Computed values

rev-vdW-DF2 run on surface reaction CH3OH_ads → CH3O_ads + H_ads on Ru(0001) with 5.9 × 10¹⁴ cm⁻² of preadsorbed C2H5, 1.02 nm² cell (remark: not checked against measurements) finished: ΔE_r (each adsorbed species calculated separately) = -0.29 eV
non-spin-polarized r2SCAN+rVV10//rev-vdW-DF2 run on the reaction cyclo[CH(SiCl)CHCHCHCH]* → (Cp)* + SiCl* on CoSi2(110) (remark: the same calculation in rev-vdW-DF2 missed its lab check; these minima needn't be the lowest) finished: forward activation energy from the local minimum immediately preceding the transition state = 0.468 eV, activation energy for the back reaction from the local minimum just after the saddle point = 1.190 eV